| compound | case | method | remark | ¹⁷O C_Q [MHz] |
|---|---|---|---|---|
| a-GaZnO (Ga:Zn = 2:1) | O atom (bonded to 1 Ga and 2 Zn; 2.73 Å from the defect) at an O vacancy with two H 3.4 and 5.8 Å away (charge +2; as one H on metal and a hydroxyl; the missing O was bonded to 2 Ga and 1 Zn; the metals nearest to the vacant site are Ga at 1.7 Å, Ga at 2.0 Å, Zn at 2.2 Å, Ga at 3.3 Å and Zn at 3.4 Å) | HSE06 on r2SCAN geometries | such values missed their lab check; a learned potential made the glass; includes a lasting rearrangement of the glass | 5.40 |